* monoclinic SnSiO₄ [P2], Sb atom occupying a Sn lattice site (Sb_Sn) (site 2 of 2), substitution level 1/6: DFT-LDA (remark: doubtful: it includes the strain energy of another functional's geometry) substitution energy E_sub 1.99 eV
* ZB InP: GFN1-xTB (tight binding) longitudinal wave velocity of the polycrystalline aggregate 4.734 km s⁻¹, transverse wave speed c_T in a polycrystalline solid 2.359 km s⁻¹, θ_D from the mean sound velocity 263.7 K; vs experiment: longitudinal speed of sound = 5.13 km/s (zincblende, 300 K), transverse speed of sound = 3.1 km/s (zincblende, 300 K), Debye temperature = 420 K (cubic, 300 K)
* NbAs2 [C2/m], (100) surface, 4.1 Å film: SevenNet-l3i5 (machine-learned potential) E_surf 0.77 J m⁻²
* Ge2STe [Cm], (010) surface, 10.0 Å film: DFT (PBEsol) EA 4.17 eV
* orthorhombic TiSi [Cmmm], (100) facet, 7.2 Å slab: MACE-MPA-0 (machine-learned potential) E_surf 1.78 J m⁻²
* rhombohedral AlTiO₃ [R3c]: DFT (PBEsol) (remark: without LO-TO splitting) top zone-centre optical mode 654 cm-1
* CoCu [C2/m], (100) surface, 16.5 Å film: DFT (PBE) E_surf 1.53 J m⁻²
* Cd3SiO5 [P4/nmm], neutral O vacancy (2-fold site), 36-atom cell: DFT (PBE) calculated widest gap in the density of states around E_F 1.032 eV, calculated E_gap (HOMO-LUMO) 1.032 eV
* CuPt-ordered Ga₂PAs [R3m], (112̄0) facet, 8.0 Å slab: WC E_surf 0.74 J m⁻²
* triclinic In₄NPAs₂ [P1], Ge atom occupying a N lattice site (Ge_N), substitution level 1/4: DFT-LDA (remark: doubtful: the average over energy may be far from the value at the Fermi level itself, and can even change the other way) DOS near E_F (about ±0.4 eV) 0.163 states/eV per atom
* AgCuS [Cmcm], (010) surface, 13.4 Å film: DFT (PBEsol) E_surf 0.42 J m⁻²
* t-Te, neutral interstitial Li (Liᵢ), 27-atom host supercell, chemical potentials taken from the elemental phases: PBE+D3 (remark: doubtful: it includes the strain energy of another functional's geometry) formation energy -0.66 eV